First-principles data

optPBE-vdW gives TiCu5As (space group P4/mmm) (on the lattice of TiNi5As) a theoretical energy gap of 0.00 eV.
MS2 predicts that Ti6GaSi (space group P-6m2) has a heat of formation of -0.39 eV atom⁻¹.